Calculated properties

According to r2SCAN+rVV10, CsTh2As2P (space group P-3m1) has a heat of formation of -1.32 eV atom⁻¹.